Simulation summary

Zn5S4Se (space group R3m); Stillinger-Weber (force field); elastic stiffness constant C44 25.24 GPa